Computed values

compound & symmetry & case & method & remark & result \\
\hline
GaN & P63mc & N vacancy at the pure-edge threading dislocation with b = a, Burgers vector 1/3⟨11-20⟩, line along [0001], glide plane (1-100), core structure: 8 ring, one defect per 10.4 Å of line & r2SCAN & not checked against measurements & transition level above the bulk valence band (+1/-1, at the core) 1.24 eV \\
theta-Al2O3 & C2/m & Hf_Al, on the Al site with 6 O neighbours at a mean 1.93 Å, net spin 1 μB at charge 0 and 0 μB at charge -1 & HSE06 & such values missed their lab check & emission width at 0 K (hole capture at charge -1) 0.74 eV \\